Al on Hf's site near the interface of amorphous HfO2 on amorphous InGaZn4O7, 1.0 Å into the amorphous HfO2 from interface 1, at a site bonded to 5 O by hybrid DFT (HSE06) (remark: one site in one model; involves a charge at which the stack's own anions bond to each other; not converged with the cell's size; this method missed its lab check) → effective correlation energy U (charge 0) -0.74 eV
V_Ga near the interface of pseudomorphic Al$_{0.5}$Ga$_{0.5}$N on GaN(0001), 1.6 Å into Al$_{0.5}$Ga$_{0.5}$N from interface 1, Ga-face (0001) GaN against Al$_{0.5}$Ga$_{0.5}$N, site bonded to 4 N by hybrid DFT (HSE06) (remark: one site in one model; a broken-symmetry spin state; this method missed its lab check) → effective correlation energy U (charge 0) 0.73 eV
O_i near the m-HfO$_2$(001)/a-SiO$_2$ interface, in m-HfO$_2$, 0.1 Å from interface 1, coordinated to 1 O for q = +2 and 2 Si for q = -2 by TASK (remark: one site in one model; includes a wider rearrangement of the stack; the defect moves or rebonds away from this site; not converged with the cell's size; its depth differs with its charge; the same calculation in HSE06 missed its lab check) → effective correlation energy U (charge +1) -1.72 eV, effective correlation energy U (charge 0) -0.72 eV, effective correlation energy U (charge -1) 1.53 eV
interstitial C near the interface of nitrided SiO2 on the polar faces of 4H-SiC, 5.6 Å into the amorphous SiO2 from interface 1, the Si face, (0001), of 4H-SiC against nitrided SiO2, bonded to 1 O + 1 Si at charge +2, bonded to 1 O + 2 Si at charge -1 by DFT (r2SCAN) (remark: one site in one model; includes a wider rearrangement of the stack; not converged with the cell's size; the same calculation in HSE06 missed its lab check) → effective correlation energy U (charge +1) 1.08 eV
indium interstitial close to the amorphous Al$_2$O$_3$/amorphous InGaZn$_4$O$_7$ interface, 4.5 Å into the amorphous Al2O3 from interface 2, bonded to 6 O at charge +3, bonded to 1 Al + 1 O at charge +1 by hybrid DFT (HSE06) (remark: one site in one model; this method missed its lab check) → effective correlation energy U (charge +2) -1.08 eV
near-interface O vacancy in SiO$_2$/Ge(001), 5.3 Å from interface 2 in a-SiO$_2$, coordinated by 2 Si by DFT (r2SCAN) (remark: one site in one model; the same calculation in HSE06 missed its lab check) → effective correlation energy U (charge +1) -2.14 eV
O at an interstitial site in amorphous In-Ga oxide (In:Ga = 1:5 at. ratio), at the position where it settles into a peroxide moiety at charge 0, one O bridging Ga atoms at 1.97 and 2.01 Å, the other bridging Ga atoms at 1.92 and 2.02 Å by HSE06 (relaxed in HSE06) (remark: a learned potential made the glass; not checked against measurements, and a related check on crystals missed; one site in one model; includes a lasting rearrangement of the glass; a lower form of another sort isn't counted) → effective correlation energy U -1.53 eV
interstitial H near the interface of ZrO$_2$/SiO$_2$ on Si(001), interface 2 (first one between SiO$_2$ and ZrO$_2$), 0.7 Å into a-SiO$_2$, bonded to 1 O (charge +1) or 1 Zr (charge -1) by TASK (remark: one site in one model; the H stays a proton, with its electrons on the stack's own atoms; its depth differs with its charge; the same calculation in HSE06 missed its lab check) → effective correlation energy U (charge 0) -4.71 eV
interstitial O near the interface of amorphous Al2O3 on amorphous SiO2, 2.0 Å into the amorphous Al2O3 from interface 1, bonded to 1 Al + 1 O at charge +1, bonded to 3 Al at charge -2 by hybrid DFT (HSE06) (remark: one site in one model; includes a wider rearrangement of the stack; not converged with the cell's size; its depth differs with its charge; this method missed its lab check) → effective correlation energy U (charge 0) 0.96 eV, effective correlation energy U (charge -1) -0.17 eV
N_O in amorphous Ga-Zn oxide (Ga:Zn = 5:1), on a threefold-coordinated O site with Ga (1.81, 1.92 Å) and Zn (2.02 Å) neighbors in the pristine host by hybrid DFT (HSE06) (remark: a learned potential made the glass; not checked against measurements, and a related check on crystals missed; a single hole may be bound too weakly; one site in one model) → effective correlation energy U 0.02 eV
interstitial O near the HfO$_2$/Ge(001) interface, 0.5 Å into the Ge from interface 1, the upper (001) face of Ge against HfO2, bonded to 2 Ge at charge +2, bonded to 1 Ge + 1 Hf at charge -2 by hybrid DFT (HSE06) (remark: one site in one model; includes a wider rearrangement of the stack; not converged with the cell's size; this method missed its lab check) → effective correlation energy U (charge +1) -0.75 eV
H at an interstitial site near the interface between the WS$_2$ monolayer and its amorphous HfO$_2$ overlayer, 0.4 Å inside 1L WS$_2$ from interface #2, 1 O neighbours at charge +1, 1 Hf neighbours at charge -1 by HSE06+D3(BJ) (remark: one site in one model; this method missed its lab check) → effective correlation energy U (charge 0) -3.07 eV
N-on-O substitutional defect near the amorphous Al$_2$O$_3$/amorphous InGaZnO$_4$ heterointerface, 1.4 Å from interface 2 in a-Al$_2$O$_3$, coordinated by 3 Al by HISS (remark: one site in one model; includes a wider rearrangement of the stack; not converged with the cell's size; the same calculation in HSE06 missed its lab check) → effective correlation energy U (charge +2) -0.43 eV
N at the O site near the GaN(0001) interface with Al$_2$O$_3$ on top, 1.1 Å from interface 1 into the amorphous Al$_2$O$_3$ layer, Ga-polar GaN(0001) in contact with a-Al$_2$O$_3$, site with 2 Al, 1 Ga nearest neighbours by hybrid DFT (HSE06) (remark: one site in one model; includes a wider rearrangement of the stack; its depth differs with its charge; this method missed its lab check) → effective correlation energy U (charge +1) -1.46 eV, effective correlation energy U (charge 0) 2.14 eV
a Ga vacancy near the interface of Al2SiO5 on GaN(0001), 6.1 Å into the GaN from interface 1, the Ga face, (0001), of GaN against Al2SiO5, at a site bonded to 4 N by DFT (r2SCAN) (remark: one site in one model; a broken-symmetry spin state; the same calculation in HSE06 missed its lab check) → effective correlation energy U (charge 0) 0.87 eV
missing O atom near the interface of amorphous HfO$_2$ with amorphous Al$_2$O$_3$, 4.1 Å from interface 1 in a-HfO$_2$, coordinated by 3 Hf by TASK (remark: one site in one model; not converged with the cell's size; a lower structure may be missing; the same calculation in HSE06 missed its lab check) → effective correlation energy U (charge +1) 0.43 eV